Simulation summary

When the metathesis reaction MoOCl$_{4}$ + Si$_{2}$H$_{6}$ → MoH(O)Cl$_{3}$ + SiH$_{3}$SiH$_{2}$Cl in the gas phase is calculated with PBE0-D3(BJ)//ωB97X-D3(BJ) (remark: not checked against measurements; part of the path wasn't followed, so the barrier may be higher), the enthalpy barrier at 298 K with respect to the free reactants on the singlet potential energy surface is 64.6 kJ/mol.
When the reaction Rh(acac)(CO)2* → Rh(CH3C(O)CC(CH3)O)(CO)2* + H* on Al/Rh-terminated RhAl(110) (acac: acetylacetonate) is calculated with rev-vdW-DF2 (remark: this method puts whole depositions too far uphill), the reaction energy at infinite separation of the adsorbed species is -0.35 eV.
When vacancy-compensated Mg-doped Pca2₁ HfO$_{2}$, Mg on 3.12% of cation sites and vacancies on 1.56% of O sites ((001)-oriented film at -3% epitaxial strain, biaxial, one Hf$_{31}$MgO$_{63}$ special quasirandom structure, uniform switching through the Pbcm phase, oxygen ions passing through the cation planes) is calculated with r2SCAN (remark: not checked against measurements), the switching barrier E$_{b}$ is 123.3 meV per formula unit, the energy of the switched state referenced to the as-built state, dopants staying on the same sites is -0.1 meV per formula unit and the c-axis spontaneous polarization, half the polarization change on switching is 65.9 μC/cm².
When an N atom (in C8H25N4Sn; bonded to 2 C and Sn) of reacted Sn(NMe2)4 (turned into C8H25N4Sn (with H from the slab, on Hf and O)) on am-HfO$_{2}$ with a surface OH concentration of 6.7 per nm² (adsorbate coverage of 0.84 per nm²) is calculated with r2SCAN ΔSCF on r2SCAN+rVV10 geometries (remark: not checked against measurements; one small patch, and a learned potential made the glass; other products may be lower), the ΔBE(N 1s) relative to N bound to 2 C and Sn in TDMASn vapor is -0.90 eV, the N 1s core-electron binding-energy shift excluding final-state relaxation, relative to N coordinated by 2 C and Sn in gas-phase Sn(NMe₂)₄ is -0.12 eV and the final-state (screening) part of the N 1s shift (relative to N bonded to 2 C and Sn in gaseous Sn(NMe2)4) is -0.78 eV.
When an O atom (bonded to 2 In, 1 Ga and 1 Zn; 3.58 Å from the defect) at interstitial H (charge -1; as a hydroxyl; nearest metals Ga at 2.4 Å, Zn at 2.6 Å, In at 2.8 Å, Zn at 3.3 Å and Zn at 3.4 Å) in amorphous InGaZnO4 of low density (4.75 g/cm³) is calculated with HSE06 on r2SCAN geometries (remark: such values missed their lab check; a learned potential made the glass; metals trap two of the electrons, and in HSE06 such forms are almost never as stable as charge +1; includes a lasting rearrangement of the glass; the sign means little, as η is near 1), the ¹⁷O NMR quadrupolar coupling parameter C_Q is -2.37 MHz.
When Cl substituting for Ni at the Σ5 (210)[001] symmetric tilt grain boundary in CsCl-type NiAl (one solute atom per 0.73 nm²) is calculated with PBEsol (remark: not checked against measurements), the E$_{seg}$,min (from a substitutional site in bulk NiAl, negative if bound) is -1.09 eV.
We ran r2SCAN+rVV10 on the reaction Al-N + H2 → Al-H + H-N of one molecule with one Al-N bond in AlN with an amorphous structure (for one 1.9 Å bond chosen as representative, with 4 N around the Al under attack and 4 Al around the leaving N, at 112°, 116° and 121° to the bond) (remark: this method missed its lab check on reaction energies; a learned potential made the glass; other bonds change too; the search is unsure in glasses with a metal; the attacked bond doesn't fully break) and found that its energy of reaction from the separated gas molecule and glass, negative when energetically favored is 0.69 eV.
We ran r2SCAN on an O atom (bonded to 2 Ga and 1 Zn; 3.49 Å from the defect) at an O vacancy holding two H (charge +2; as one H on metal and a hydroxyl; the missing O was bonded to 1 In, 1 Ga and 1 Zn; nearest metals Ga at 2.1 Å, Zn at 2.5 Å, In at 2.7 Å, Zn at 3.3 Å and Ga at 3.5 Å) in a-In–Ga–Zn–O with cation ratio In:Ga:Zn = 1:3:6 (remark: not checked against measurements; a learned potential made the glass; without the cell's charged background, about 0.2 eV higher per unit of positive charge; with the core hole its sign may differ) and found that its initial-state ΔBE(O 1s) vs. the O mean in the defect-free film is 0.01 eV and its initial-state contribution to the O 1s binding energy shift, referenced to the same atom with no defect present is 0.07 eV.
We ran rev-vdW-DF2 on CH$_{3}$C(CH$_{2}$)C(CH$_{2}$)CH$_{2}$(a) → CH$_{2}$C(CH$_{2}$)C(CH$_{2}$)CH$_{2}$(a) + H(a) on the Al-terminated (100) face of RuAl (remark: the barrier may be too low, as DFT didn't follow the whole path) and found that its transition-state C–H bond length for the bond being broken is 1.85 Å, its absolute value of the transition-state imaginary frequency, frozen slab is 375 1/cm, its net Bader charge of the adsorbate at the transition state is -2.32 e and its ZPE correction to E$_{a}$,fwd is -0.14 eV.
When polar orthorhombic (Pca21) HfO2 with Ca on 3.12% of the cation sites and compensating vacancies on 1.56% of the O sites ((111) film at +2% biaxial strain, one quasi-random Hf31CaO63 cell, uniform polarization reversal with the polar and spacer layers swapping roles) is calculated with r2SCAN+rVV10 (remark: this method missed its lab check; another path to the same state is lower; real films switch at far lower fields), the forward intrinsic coercive field (maximum-slope estimate from the switching path) is 14.0 MV/cm and the theoretical intrinsic coercivity from the steepest slope of the polarization-reversal path, backward is 12.9 MV/cm.
We ran rev-vdW-DF2 on the reaction MoHCp(CO)* → MoH(CO)* + (Cp)* on Mo(110) (remark: the barrier may be too low, as DFT didn't follow the whole path; a much lower path may exist) and found that its transition-state Mo–C bond length for the bond being broken is 2.94 Å, its absolute value of the transition-state imaginary frequency, frozen slab is 9 1/cm, its net Bader charge of the adsorbate at the transition state is -1.97 e and its ZPE correction to E$_{a}$,fwd is -0.12 eV.
We ran r2SCAN on Si migration by the interstitial mechanism in Ta in P42/mnm (remark: not checked against measurements) and found that its formation energy of the highest transition state for Si migration, referenced to bulk Si is 2.36 eV.
When outward diffusion of N at the Si-terminated IrSi(011) surface (axes b < a < c, 1.3 N atoms/nm², from its most stable site up to 2.15 Å deep to that on the surface) is calculated with r2SCAN+rVV10 + harmonic transition-state theory on rescaled rev-vdW-DF2 geometries and vibrations (remark: not checked against measurements; a whole plane shifted sideways, so it may depend on the slab's size), the lg(k/s⁻¹) at 200 °C is 4.4, the lg(k/s⁻¹) at 300 °C is 6.0 and the lg(k/s⁻¹) at 400 °C is 7.1.
When a C atom (bonded to 3 H and O; one of 4 alike) of intact adsorbed Hf(OMe)4 on α-cristobalite SiO$_{2}$(101) surface with 4.9 single silanol groups per nm² (adsorbate coverage of 0.61 per nm²) is calculated with PBEsol ΔSCF on r2SCAN+rVV10 geometries (remark: not checked against measurements), the C 1s BE shift referenced to C with 3 H and one O as bonded neighbours in Hf(OMe)4 vapour is -0.62 eV.
When AlB2-type B$_{2}$Nb in #191 is calculated with r2SCAN + SOC + Boltzmann transport (remark: the same calculation in r2SCAN missed its lab check), the a-axis phonon-limited resistivity at 673 K is 26.5 μΩ-cm, the phonon-limited electrical resistivity along c at 673 K is 25.8 μΩ-cm and the orientationally averaged phonon-limited resistivity at 673 K is 26.3 μΩ-cm.
When the aqueous cleavage of the Si-H bond of SiH-H on an edge of a ten-atom cage cut from silicon and capped with H, as on a (100) face (a cluster model of silicon) by HF2⁻ (3 further explicit waters, etchant at 1 mol/L, associative path) is calculated with ωB97M-V/SMD//B3LYP-D4 (remark: this method missed its lab check; a structure keeps a stray imaginary mode; the vibrations don't confirm a saddle), the activation free energy from the separated reactants to the first transition state (Si–F bond formation) at 25 °C is 96.2 kJ/mol.
When Sn(NMe2)4 adsorbed on bare Si(100), with buckled dimers (p(2×2)) (coverage 0.85 per nm², reacted: split into SnC6H18N3 (on Si) and C2H6N (on Si), 1 Sn-N bond opened) is calculated with ωB97M-V//r2SCAN+rVV10 (remark: the same calculation in r2SCAN+rVV10 missed its lab check; other products may be lower), the reactive adsorption energy relative to the gas-phase molecule (negative = exothermic) is -6.59 eV.
When H loss from Si$_{3}$H$_{8}$* to give SiH$_{3}$SiH$_{2}$SiH$_{2}$* and H* on Si-terminated C49-TiSi$_{2}$(021) (a axis shortest, b axis longest) is calculated with harmonic transition-state theory on r2SCAN+rVV10//rev-vdW-DF2 (remark: the same calculation in rev-vdW-DF2 missed its lab check on barriers; an adsorbate has partly split; the barrier may be too low, as DFT didn't follow the whole path), the lg(k$_{fwd}$/s⁻¹) at 200 °C is 11.1, the lg(k$_{fwd}$/s⁻¹) at 300 °C is 11.5 and the lg(k$_{fwd}$/s⁻¹) at 400 °C is 11.7.
When the reaction Ru(tmm)(CO)3 → Ru(tmm)(CO)3* (between the inhibitors; Ru(tmm)(CO)3 = tricarbonyl(trimethylenemethane)ruthenium) at a full inhibitor layer of ethanol (bound by EtOH → C2H5O* + ½ H2; 6.7 per nm²), less one molecule per cell, on bare W(110) (1.48 nm² cell, gas at 10 Pa) is calculated with transition-state theory on r2SCAN+rVV10 (remark: not checked against measurements; a structure isn't fully relaxed; from a constrained structure, not a true saddle; the inhibitors move aside, over an unknown barrier; the reference layer relaxed to a lower form; the top may be a constrained point on the way into the layer; with estimated vibrations), the log10(A / s⁻¹) for the reaction from the adsorbed state at 250 °C is 10.7 and the lg(k/s⁻¹) for the reaction starting from the adsorbed state, 250 °C is 1.5.
We ran optB88-vdW//rev-vdW-DF2 on the reaction MoN* → Mo* + N* on Mo/N-terminated β-Mo2N(001) (remark: the same calculation in rev-vdW-DF2 missed its lab check; the saddle has no imaginary mode on a rigid slab; the barrier may be too low, as DFT didn't follow the whole path) and found that its forward barrier E$_{a}$,fwd, referenced to the adsorbed reactant is 1.06 eV.
We ran LAK on r2SCAN geometries on a Ga atom (bonded to 5 O; 2.72 Å from the defect) at an O vacancy holding two H (charge +2; as one H on metal and a hydroxyl; the missing O was bonded to 1 In, 2 Ga and 1 Zn; nearest metals Zn at 1.8 Å, In at 2.0 Å, Ga at 2.4 Å, Ga at 2.8 Å and Ga at 3.2 Å) in amorphous In-Ga-Zn oxide (In:Ga:Zn = 1:2:1) (remark: such values missed their lab check; a learned potential made the glass; includes a lasting rearrangement of the glass) and found that its ⁷¹Ga QCC (C_Q) is 16.0 MHz.
We ran ωB97X-D3(BJ) on the gas-phase silylation TS for Si(CH$_{3}$)$_{4}$ + SiH$_{4}$ → CH$_{3}$Si(CH$_{3}$)$_{2}$SiH$_{3}$ + CH$_{4}$ (along the singlet reaction coordinate) and found that its length of the Si-C bond being cleaved is 2.23 Å, its Mayer bond order of the breaking Si–C bond is 0.49, its length of the H-Si bond being cleaved is 2.08 Å, its Mayer bond order of the breaking H–Si bond is 0.29, its length of the forming Si–Si bond is 2.84 Å and its Mayer bond order for the newly forming silicon–silicon bond is 0.44.
When an O atom (bonded to 3 Ga; to 4 Ga without the defect; 2.02 Å from the defect) at an O vacancy (charge +2; the missing O was bonded to 3 Ga; nearest metals Ga at 2.2 Å, Ga at 2.3 Å, Ga at 2.7 Å, Ga at 3.3 Å and Ga at 3.8 Å) in glassy Ga$_{2}$O$_{3}$ is calculated with r2SCAN (remark: not checked against measurements; a learned potential made the glass; without the cell's charged background, about 0.2 eV higher per unit of positive charge; with the core hole its sign may differ), the initial-state ΔBE(O 1s) vs. the O mean in the defect-free film is 0.63 eV and the initial-state contribution to the O 1s binding energy shift, referenced to the same atom with no defect present is 0.82 eV.
When Lu-substituted wurtzite GaN (8.33% cation-site substitution) ((0001) layer under equibiaxial strain of -1%, one Ga$_{44}$Lu$_{4}$N$_{48}$ special quasi-random cell, domain-wall-free polarity inversion through the h-BN-like layered structure) is calculated with r2SCAN (remark: the same calculation in r2SCAN+rVV10 missed its lab check; real films switch at far lower fields), the forward intrinsic coercive field (maximum-slope estimate from the switching path) is 43.3 MV/cm and the theoretical intrinsic coercivity from the steepest slope of the polarization-reversal path, backward is 43.3 MV/cm.